Computed values

According to HSE06 hybrid DFT, an O vacancy with extra NH, near the a-Al2O3/a-SiO2 interface (depth in a-Al2O3 = 1.2 Å, relative to interface 1) (remark: one site in one model; a nearby site is lower; a lower state of another sort isn't counted; includes a wider rearrangement of the stack; a lower structure may be missing; not checked against measurements) has an energy of the passivating reaction with atom exchange against N2 and H2 molecules (negative when exothermic), Fermi level mid-gap in amorphous Al2O3 of -1.49 eV and a ΔE for passivation by NH3 with H2 released, negative if exothermic, E_F at mid-gap of a-Al2O3 of -0.37 eV.

At the HSE06 hybrid DFT level, an O vacancy with extra NH, near the a-La2O3/a-SiO2 interface (depth in a-La2O3 = 0.5 Å, relative to interface 1) (remark: one site in one model; not checked against measurements) shows an energy of the passivating reaction with atom exchange against N2 and H2 molecules (negative when exothermic), Fermi level mid-gap in amorphous La2O3 of -2.48 eV and a ΔE for passivation by NH3 with H2 released, negative if exothermic, E_F at mid-gap of a-La2O3 of -1.37 eV.